Computed values

1. Ho2Be2GeO7 melilite: the Bethe-Salpeter equation for an X-ray absorption spectrum (on r2SCAN's bands) (remark: at one of O's 3 sites) BSE absorption cross-section at the first O K-edge peak 1.56 Mb
2. Ag1 Bi1 O1 S1 [P4/nmm]: the Bethe-Salpeter equation for an X-ray absorption spectrum (on r2SCAN's bands) BSE absorption cross-section at the first O K-edge peak 2.56 Mb
3. Cd3(PO4)2 [P21/c]: the Bethe-Salpeter equation for an X-ray absorption spectrum (on r2SCAN's bands) (remark: at one of O's 8 sites) BSE absorption cross-section at the first O K-edge peak 0.95 Mb
4. Cu2 O7 Sr4 [P21/c]: the Bethe-Salpeter equation for an X-ray absorption spectrum (on r2SCAN's bands) (remark: at one of O's 4 sites) BSE absorption cross-section at the first O K-edge peak 2.31 Mb
5. thortveitite-type indium germanate: the Bethe-Salpeter equation for an X-ray absorption spectrum (on r2SCAN's bands) (remark: at one of O's 3 sites) BSE absorption cross-section at the first O K-edge peak 1.94 Mb
6. Ag1 O6 Ta1 W1 [R3]: the Bethe-Salpeter equation for an X-ray absorption spectrum (on r2SCAN's bands) (remark: at one of O's 2 sites) BSE absorption cross-section at the first O K-edge peak 1.75 Mb
7. Lu1 O4 Y1 [P3m1]: the Bethe-Salpeter equation for an X-ray absorption spectrum (on r2SCAN's bands) (remark: at one of O's 4 sites) BSE absorption cross-section at the first O K-edge peak 1.27 Mb
8. silver titanate [C2/c]: the Bethe-Salpeter equation for an X-ray absorption spectrum (on r2SCAN's bands) (remark: at one of O's 4 sites) BSE absorption cross-section at the first O K-edge peak 2.15 Mb
9. Rb2BaO2 [P21/c]: the Bethe-Salpeter equation for an X-ray absorption spectrum (on r2SCAN's bands) (remark: at one of O's 2 sites) BSE absorption cross-section at the first O K-edge peak 1.48 Mb
10. monoclinic yttrium niobate: the Bethe-Salpeter equation for an X-ray absorption spectrum (on r2SCAN's bands) BSE absorption cross-section at the first O K-edge peak 1.77 Mb
11. ordered Mg0.125Zn0.875O [P3m1]: the Bethe-Salpeter equation for an X-ray absorption spectrum (on r2SCAN's bands) BSE absorption cross-section at the first O K-edge peak 1.80 Mb
12. Ba1 O6 Sn1 Te1 [P312]: the Bethe-Salpeter equation for an X-ray absorption spectrum (on r2SCAN's bands) BSE absorption cross-section at the first O K-edge peak 1.59 Mb